Q: What does PBE give for the CsCl-type MgPd (110) surface [Pm3̄m] (9.0 Å thick)?
A: The surface energy is 1.1 J/m2.

Task: estimate the PBEsol result for a neutral Hf vacancy in HfO2 [P42/nmc] (48-atom cell).
Answer: net spin moment of the cell 4 μB and largest spin moment on one atom 0.551 μB

Q: What does PBE+D3(BJ) give for a bismuth atom occupying a tin lattice site in hexagonal SnMoS₄ [P6̄m2] (biaxial ε∥ = -2% on (0001), doping level 1/4)?
A: The substitution energy is 1.5 eV.

Task: estimate the PBEsol result for the trigonal Ge₂Si (112̄0) surface [P3m1] (hydrogen-terminated film, 4.0 Å thick).
Answer: surface energy relative to the bulk and H2 molecules 0.274 J/m²

Q: What does PBEsol give for a neutral oxygen interstitial in hexagonal La₂O₂S (periodic cell with 30 atoms)?
A: The largest shift of a host atom is 0.397 Å.

Q: What does r2SCAN+rVV10 give for the (010) surface of NbVO5 [Cm] (9.2 Å film) (remark: doubtful: it includes the strain energy of another functional's geometry)?
A: The surface energy is 0.9 J/m2.

Q: What does PBE give for a 2D sheet of monoclinic HfSSe [C2/m] (1 ML)?
A: The electron affinity is 5.2 eV.

Q: What does MEAM (force field) give for the monoclinic Ni₂Cu₃ (001) surface [C2/m] (8.0 Å thick)?
A: The surface energy is 1.8 J/m2.